Calculated properties

1. ZnTe [F-43m], interstitial H next to interstitial H, charge 0, nearly D2d symmetry, local vibrational mode: the 3rd highest of 4, mainly a rattling of the whole H2 molecule: RPBE at r2SCAN's lattice ω_harm (64-site cell, 1 k-point) 518 cm^-1
2. α-Al2O3 [R-3c], C on O's site next to a vacancy of O, charge -1, C1 symmetry, local vibrational mode: the 2nd highest of 2: PBEsol at r2SCAN's lattice (remark: its lab check passed, but had no case like this; may lie within the host's longitudinal optical band) wave number within the harmonic approximation 894 cm^-1
3. amorphous SiO2 surface with 4.1 OH groups per nm², band of the umbrella of CH3 bonded to C (mixed with the wag of CH2 bonded to C and N; one mode per cell) at the reacting site after the step O-H* + (O)2Hf(NEtMe)2* → (O)3Hf(NEtMe)* + HNEtMe (earlier: Hf(NEtMe)4 binds at O-H and loses NEtMe as HNEtMe, then the grafted group loses NEtMe as HNEtMe to another O-H), computational cell 1.5 nm² in area: DFT-PBEsol (remark: such values missed their lab check in r2SCAN+rVV10; one small patch, and a learned potential made the glass; the product may have lower forms) wave number (harmonic) 1331 cm^-1
4. amorphous InGaZnO4 with 6.9 OH per nm², band of the bend of OH bonded to Ga and In (the 3rd highest in wavenumber of 3 such; 2 modes per cell) at the reacting site before the step O-H* + AlMe3 → O-AlMe2* + CH4, 1.2 nm² cell: rev-vdW-DF2 (remark: such values missed their lab check in r2SCAN+rVV10; one small patch, and a learned potential made the glass) mean harmonic wavenumber weighted by IR intensity 797 cm^-1
5. Ge(100)-(2×1), with one H on each dimer atom, band of the rock of CH3 bonded to N (mixed with the rock of CH3 bonded to C; the lower in wavenumber of 2 such; 2 modes per cell) at the reacting site after the step Ge-H* + Hf(NEtMe)4 → Ge-NEtMe* + HfH(NEtMe)3, 1.3 nm² cell: r2SCAN+rVV10 (remark: the product may have lower forms) mean harmonic wavenumber weighted by IR intensity 1126 cm^-1, harmonic vibrational frequency upon H-to-D isotopic substitution 907 cm^-1
6. clean monoclinic ZrO2(-111) surface, gain peak (mostly the rock of CH3 bonded to N; the 3rd highest in wavenumber of 3 such) in the infrared difference spectrum (after less before, reacting groups only, field normal to the surface, 20 cm-1 line width) of the step SiMe3(NMe2) → SiMe3* + NMe2*, computational cell 1.3 nm² in area: r2SCAN+rVV10 (remark: such values missed their lab check in r2SCAN+rVV10; the product may have lower forms) wave number (harmonic) 1042 cm^-1
7. bare AlN(10-10), band of the antisymmetric C-H stretch of CH3 bonded to N (mixed with the C-H stretch of CH3 bonded to N; the 3rd highest in wavenumber of 3 such; 2 modes per cell) at the reacting site after the step Hf(NMe2)4 → Hf(NMe2)3* + NMe2*, 0.9 nm² cell: r2SCAN+rVV10 (remark: the product may have lower forms) mean harmonic wavenumber weighted by IR intensity 2950 cm^-1, ν_anh (Morse estimate) 2820 cm^-1, harmonic vibrational frequency upon H-to-D isotopic substitution 2175 cm^-1
8. cuprous oxide (Cu2O) [Pn-3m, #224], N substitutional on O neighboring interstitial H, charge 0, Cs symmetry, local vibrational mode: the 3rd highest of 5, a bend or wag of H across its bond to N: DFT-r2SCAN (remark: the structure may be metastable in r2SCAN) wave number within the harmonic approximation 806 cm^-1, harmonic vibrational frequency with the defect's ¹⁴N replaced by ¹⁵N 797 cm^-1
9. bare Ru(0001), band of the skeletal bend at C bonded to Ni, O and Ru (mixed with the skeletal bend at Ni bonded to three C and three Ru; the lower in wavenumber of 2 such; one mode per cell) at the reacting site after the step Ni(CO)4 → Ni(CO)3* + CO*, 1.0 nm² cell: rev-vdW-DF2 (remark: such values missed their lab check in r2SCAN+rVV10; the product may have lower forms) wave number (harmonic) 299 cm^-1
10. β-Si3N4(0001) with 6.0 NH2/nm² and 6.0 NH/nm², band of the antisymmetric N-H stretch of NH2 bonded to Hf (one mode per cell) at the reacting site before the step N-HfCl2(NH2)* + NH3 → N-HfCl(NH2)2* + HCl (earlier: HfCl4 binds at N-H and loses Cl as HCl, then NH3 replaces the grafted group's Cl with NH2, releasing HCl), computational cell 1.5 nm² in area: r2SCAN+rVV10 (remark: such values missed their lab check in r2SCAN+rVV10) wave number (harmonic) 3523 cm^-1, ν_anh (Morse estimate) 3364 cm^-1, harmonic vibrational frequency upon H-to-D isotopic substitution 2592 cm^-1
11. bixbyite In2O3 [Ia-3], Si on In's site next to a vacancy of In, charge -2, C1 symmetry, local vibrational mode: the highest of 4, mainly a stretch of O-Si: DFT-r2SCAN (remark: its lab check passed, but had no case like this) wave number within the harmonic approximation 919 cm^-1, harmonic LVM frequency ω with ³⁰Si instead of ²⁸Si as the defect Si atom 908 cm^-1, harmonic frequency ω with an O atom 1.63 Å away from the defect's Si labeled as ¹⁸O instead of ¹⁶O 890 cm^-1
12. bare Si0.5Ge0.5(001)-2×1, band of the Si-C stretch of CH3 bonded to Si (mixed with the wag of SiH2 bonded to C and Si; one mode per cell) at the reacting site after the step SiH3CH3(g) → SiH2CH3* + H* (at the two atoms of one dimer (bare Si and bare Si)), computational cell 2.5 nm² in area: DFT-PBEsol (remark: the product may have lower forms) wave number (harmonic) 694 cm^-1
13. otherwise H-terminated Si(001)-2×1, band of the antisymmetric Si-C stretch of C bonded to four Si (mixed with the rock of SiH3 bonded to C; the higher in wavenumber of 2 such; 2 modes per cell) at the reacting site after the step Si2H6(g) → SiH3* + SiH3* (at the two atoms of one dimer (bare Si and bare C)), computational cell 2.4 nm² in area: DFT-PBEsol (remark: the product may have lower forms) mean harmonic wavenumber weighted by IR intensity 691 cm^-1
14. indium phosphide (InP), O substitutional on P neighboring an O substitutional on P, charge 0, C2v symmetry, local vibrational mode: the 2nd highest of 5, shared by the defect's O and O: RPBE at r2SCAN's lattice ω_harm (64-site cell, 1 k-point) 372 cm^-1
15. 2H-WS2 [P63/mmc], C on S's site next to C on S's site, 2H polytype, at the measured lattice, charge 0, D3h symmetry, local vibrational mode: the 2nd highest of 5, shared by the defect's C and C: DFT-PBEsol wave number within the harmonic approximation 694 cm^-1
16. 4H-silicon carbide, S substitutional on C neighboring a Si antisite on the C site, 4H polytype, charge +2, C1 symmetry, local vibrational mode: the highest of 3, in a phonon gap: PBEsol at r2SCAN's lattice (remark: its lab check passed, but had no case like this) wave number within the harmonic approximation 671 cm^-1